Simulation summary

amorphous Ga-Zn oxide (Ga:Zn = 5:1), O atom (bonded to 3 Ga; 3.00 Å from the defect) at an O vacancy (charge +2; the missing O was bonded to 3 Ga; nearest metals Ga at 1.5 Å, Ga at 2.0 Å, Ga at 2.8 Å, Ga at 3.0 Å and Ga at 3.4 Å)
functional: r2SCAN meta-GGA
remark: such values missed their lab check; a learned potential made the glass
¹⁷O quadrupole coupling constant (C_Q): 6.20 MHz
electric-field-gradient (EFG) asymmetry η: 0.26